Calculated properties

Q: What does r2SCAN+rVV10 give for Rb3CaSn2Cl9 in P-3m1, trigonal?
A: The distance between the nearest calcium and chlorine atoms is 2.67 Å, the distance between the nearest tin and chlorine atoms is 2.74 Å and the distance between the nearest rubidium and chlorine atoms is 3.75 Å.

Q: What does DFT (r2SCAN) give for Eu2Ni12P7 in P-6, hexagonal?
A: The distance between the nearest nickel and phosphorus atoms is 2.14 Å and the distance between the nearest europium and phosphorus atoms is 2.88 Å.

Task: estimate the DFT (r2SCAN) result for Y2CuSi3 in Fmmm.
Answer: distance between the nearest copper and silicon atoms 2.25 Å and distance between the nearest yttrium and silicon atoms 3.06 Å

Task: estimate the r2SCAN+rVV10 result for Rb6ZnS4 in P63mc, hexagonal.
Answer: distance between the nearest zinc and sulfur atoms 2.42 Å and distance between the nearest rubidium and sulfur atoms 3.24 Å

Q: What does DFT (r2SCAN) give for MnNi3Rh4 in Pmma, orthorhombic?
A: The distance between the nearest nickel and rhodium atoms is 2.54 Å and the distance between the nearest manganese and rhodium atoms is 2.60 Å.

Q: What does DFT (r2SCAN) give for VMnB3 in Cmcm?
A: The shortest B–B distance is 1.72 Å, the distance between the nearest manganese and boron atoms is 2.13 Å and the distance between the nearest vanadium and boron atoms is 2.28 Å.

Q: What does DFT (r2SCAN) give for Mg3Al in I4/mmm, tetragonal?
A: The distance between the nearest magnesium and aluminum atoms is 3.08 Å and the shortest Mg–Mg distance is 3.08 Å.

Q: What does r2SCAN+rVV10 give for Tl2USnSe4 in P2/m, monoclinic?
A: The distance between the nearest uranium and selenium atoms is 2.80 Å, the distance between the nearest tin and selenium atoms is 2.97 Å and the distance between the nearest thallium and selenium atoms is 3.23 Å.

Task: estimate the DFT (r2SCAN) result for GdH3 in P63/mmc.
Answer: shortest H–H distance 2.10 Å and distance between the nearest gadolinium and hydrogen atoms 2.15 Å

Q: What does r2SCAN+rVV10 give for C10H18N2O8Zn in P21/c, monoclinic?
A: The distance between the nearest hydrogen and oxygen atoms is 0.99 Å, the distance between the nearest hydrogen and carbon atoms is 1.09 Å, the distance between the nearest carbon and oxygen atoms is 1.24 Å, the distance between the nearest nitrogen and carbon atoms is 1.33 Å and the distance between the nearest zinc and oxygen atoms is 2.05 Å.

Q: What does DFT (r2SCAN) give for Pt3Zn in Cmmm, orthorhombic?
A: The shortest Pt–Pt distance is 2.74 Å and the distance between the nearest platinum and zinc atoms is 2.74 Å.

Q: What does DFT (r2SCAN) give for La6Zn5Sb in Cmmm?
A: The distance between the nearest lanthanum and zinc atoms is 3.13 Å and the distance between the nearest lanthanum and antimony atoms is 3.29 Å.

Q: What does DFT (r2SCAN) give for CaIr2Ga9 in P6/mmm, hexagonal?
A: The distance between the nearest iridium and gallium atoms is 2.35 Å and the distance between the nearest calcium and gallium atoms is 3.40 Å.

Q: What does r2SCAN+U give for FeCr2O4 in I41/amd, tetragonal?
A: The distance between the nearest chromium and oxygen atoms is 2.00 Å and the distance between the nearest iron and oxygen atoms is 2.01 Å.

Task: estimate the DFT (r2SCAN) result for Ba3YMg4 in P4/mmm, tetragonal.
Answer: shortest Mg–Mg distance 3.29 Å, distance between the nearest yttrium and magnesium atoms 3.36 Å and distance between the nearest barium and magnesium atoms 3.74 Å

Q: What does DFT (r2SCAN) give for SrNiRh in Imma, orthorhombic?
A: The shortest Ni–Ni distance is 2.61 Å, the distance between the nearest nickel and rhodium atoms is 2.66 Å and the distance between the nearest strontium and nickel atoms is 3.08 Å.